DFT (r2SCAN) gives an O atom (bonded to 3 In and 1 Ga; to 3 In without the defect; 3.89 Å from the defect) at an O vacancy (charge 0; the missing O was bonded to 1 In, 1 Ga and 2 Zn; nearest metals In at 1.9 Å, Zn at 2.0 Å, Zn at 2.2 Å, Ga at 2.3 Å and Zn at 3.6 Å) in reduced-density amorphous InGaZnO4 (ρ = 5.53 g cm⁻³) (remark: such values missed their lab check; a learned potential made the glass) a ¹⁷O QCC (C_Q) of 3.31 MHz and a η (EFG) of 0.79.